Task: estimate the DFT-PBEsol result for Sc5Co4Sn (#123) (remark: without LO-TO splitting).
Answer: top zone-centre optical mode 312 1/cm